Formula, Case, Theory, Remark, Result
gaseous CaH2, name: calcium dihydride, PBE0-D3(BJ)//ωB97X-D3(BJ), not checked against measurements, vertical ionization energy 7.77 eV; adiabatic IP (cation undergoes rearrangement) 5.89 eV; vertical EA 0.31 eV; AEA 0.73 eV; vertical detachment energy (VDE) of the anion 0.83 eV
gaseous MoI5, name: molybdenum pentaiodide, ωB97M-V//ωB97X-D3(BJ), not checked against measurements, vertical ionization energy 8.32 eV
gaseous CoOI, name: iodooxocobalt, ωB97M-V//ωB97X-D3(BJ), "not checked against measurements; includes a large, rough spin-orbit shift; spin-contaminated", vertical ionization energy 9.65 eV
gaseous SiCl3, name: silicon trichloride, B2GP-PLYP-D3(BJ)//ωB97X-D3(BJ), not checked against measurements, vertical ionization energy 9.12 eV; vertical EA 1.82 eV; vertical detachment energy (VDE) of the anion 3.69 eV
gaseous acac, name: the neutral radical of the acetylacetonato ligand, CCSD(T)//ωB97X-D3(BJ), not checked against measurements, vertical ionization energy 9.90 eV; adiabatic IP (cation undergoes rearrangement) 8.37 eV; vertical EA 2.48 eV; vertical detachment energy (VDE) of the anion 2.98 eV
gaseous Se(iPr)Cl, name: chloro(isopropyl)selenium, CCSD(T)//ωB97X-D3(BJ), not checked against measurements, vertical ionization energy 8.66 eV; adiabatic ionization potential 8.57 eV; vertical EA 0.06 eV; AEA 1.43 eV; vertical detachment energy (VDE) of the anion 2.77 eV
gaseous Zn(O2CH)2, name: bis(formato)zinc, B2GP-PLYP-D3(BJ)//ωB97X-D3(BJ), not checked against measurements, vertical ionization energy 11.25 eV; adiabatic IP (cation undergoes rearrangement) 10.57 eV; AEA with rearrangement upon electron attachment 0.74 eV; vertical detachment energy of the rearranged anion 2.35 eV
gaseous POF3, name: phosphoryl fluoride, CCSD(T)//ωB97X-D3(BJ), not checked against measurements, vertical ionization energy 13.49 eV; adiabatic ionization potential 12.51 eV; AEA -0.01 eV; vertical detachment energy (VDE) of the anion 3.15 eV
gaseous Ti(allyl)Cl3, name: (allyl)trichlorotitanium, B2GP-PLYP-D3(BJ)//ωB97X-D3(BJ), not checked against measurements, vertical ionization energy 9.12 eV; adiabatic IP (cation undergoes rearrangement) 8.90 eV; vertical EA 1.76 eV; AEA 2.21 eV; vertical detachment energy (VDE) of the anion 2.54 eV
gaseous PF5, name: phosphorus pentafluoride, PBE0-D3(BJ)//ωB97X-D3(BJ), -, vertical ionization energy 14.75 eV
gaseous SnHBr2, name: dibromohydridotin, PBE0-D3(BJ)//ωB97X-D3(BJ), not checked against measurements, vertical ionization energy 8.79 eV; adiabatic ionization potential 7.97 eV; vertical EA 2.49 eV; AEA 3.21 eV; vertical detachment energy (VDE) of the anion 3.57 eV
gaseous Nb(NH2)4, name: tetraamidoniobium, B2GP-PLYP-D3(BJ)//ωB97X-D3(BJ), not checked against measurements, vertical ionization energy 6.19 eV; adiabatic ionization potential 5.56 eV
gaseous ZnH(OtBu), name: (tert-butoxo)hydridozinc, B2GP-PLYP-D3(BJ)//ωB97X-D3(BJ), not checked against measurements, vertical ionization energy 9.44 eV; adiabatic ionization potential 9.00 eV
gaseous HfH2Cl2, name: dichlorodihydridohafnium, CCSD(T)//ωB97X-D3(BJ), not checked against measurements, vertical ionization energy 11.26 eV; adiabatic IP (cation undergoes rearrangement) 9.14 eV; vertical EA 0.62 eV; AEA 0.86 eV; vertical detachment energy (VDE) of the anion 1.40 eV
gaseous MoCl5(NCO), name: pentachloro(isocyanato)molybdenum, ωB97M-V//ωB97X-D3(BJ), not checked against measurements, vertical ionization energy 10.86 eV
gaseous tBuCOOH, name: pivalic acid, PBE0-D3(BJ)//ωB97X-D3(BJ), -, vertical ionization energy 10.05 eV; adiabatic ionization potential 9.61 eV